Calculated properties

1. hexagonal C1 Li6 Se1 [P6̄m2]: GGA-PBE ΔEf -0.25 eV/atom
2. trigonal Co1 Ir1 Ni1 Si6 [P3m1]: revTPSS (remark: doubtful: it includes the strain energy of another functional's geometry) ΔEf -0.50 eV/atom
3. ZnGeN2 [R3m], -1% uniaxial strain along [0001]: GGA-PBEsol (remark: doubtful) shortest N–neighbor distance in the first coordination shell 1.777 Å
4. trigonal Be5 Cd3 Hg3 S12 Zn1 [P31m], -1.5% equibiaxial strain in (0001): HSE06@PBE computed smallest valence-to-conduction band gap at the same k-point 1.663 eV